Simulation summary

* Cu1 Si1 Sr1 (No. 194): LDA volume 21 Å³/atom
* Cu3Au-type Cu3Pt: r²SCAN volume 13 Å³/atom
* Ca1 Sr1 Zn1 (No. 129): HSEsol volume 35 Å³/atom
* C2 Ge1 Sn1 Y6 (No. 225): optB88-vdW volume 23 Å³/atom
* La3 S1 Sc1 (No. 221): LDA volume 32 Å³/atom
* Zr2Si3C4Ge (R3m), at 6 GPa: r²SCAN volume 14 Å³/atom
* LaAgO2 (P63/mmc): PET-MAD-S 1.6+D3(BJ) (machine-learned potential) volume 19 Å³/atom
* Co2 Cu1 Ta1 (No. 123): EAM (force field) (remark: doubtful: it relaxed to a cell whose proportions differ from the given one's by over 8%) volume 12 Å³/atom